DFT results

monoclinic C15H9NO3 [P21, #4]; r²SCAN+rVV10; valence-band separation E_v1 − E_v2: 0.00 eV
monoclinic C9H13N3O5 [P21, #4]; r²SCAN+rVV10; valence-band separation E_v1 − E_v2: 0.00 eV
monoclinic AuK2H3 [C2/c, #15]; DFT (r2SCAN); valence-band separation E_v1 − E_v2: 0.00 eV
tetragonal Pa2BaRb2S7 [I4/mmm, #139]; r²SCAN+rVV10; valence-band separation E_v1 − E_v2: 0.00 eV